Calculated properties

* OH-terminated amorphous HfO2 (6.7 OH nm⁻²), (cyclopentadienyl)tris(dimethylamido)zirconium adsorbed on a full inhibitor layer of aniline (bound by aniline + OH* → C6H6N* + H2O; 4.2 per nm²), slab cell with a surface area of 1.19 nm²: transition-state theory on optB88-vdW//r2SCAN+rVV10 (remark: not checked against measurements; one patch of a glass that a learned potential made; with estimated vibrations) Arrhenius activation energy of molecular desorption (250 °C) 0.84 eV, log10 of the rate constant of molecular desorption in s⁻¹ (150 °C) 9.0, log10 of the rate constant of molecular desorption in s⁻¹ (250 °C) 10.9, log10 of the rate constant of molecular desorption in s⁻¹ (350 °C) 12.2
* W (110), bare, tetrakis(dimethylamido)hafnium adsorbed on a full inhibitor layer of diethyl disulfide (bound by Et2S2 → 2 C2H5S*; 2.7 per nm²), less one molecule per cell,, slab cell with a surface area of 1.48 nm²: transition-state theory on rev-vdW-DF2//r2SCAN+rVV10 (remark: not checked against measurements; with estimated vibrations) Arrhenius activation energy of molecular desorption (250 °C) 0.67 eV, log10 of the rate constant of molecular desorption in s⁻¹ (150 °C) 11.1, log10 of the rate constant of molecular desorption in s⁻¹ (250 °C) 12.6